- α-cristobalite SiO2(101) with 4.9 single Si-OH groups per nm², reaction O-H* + ZrCp(NMe2)3 → O-Zr(C5H5)(NMe2)2* + HNMe2 (first ligand exchange), 1.63 nm² surface cell: ωB97M-V//r²SCAN+rVV10 (remark: r2SCAN+rVV10 missed its lab check on barriers; a barrierless path may exist; a higher saddle may lie on the way; the saddle covers only a later part of the step) activation energy from the start of the reaction path 0.16 eV, transition-state energy relative to the separated reactants -1.20 eV, reverse barrier from the adsorbed products 0.39 eV, energetic span δE, max(Ej − Ei) with state j after state i, desorption included 0.16 eV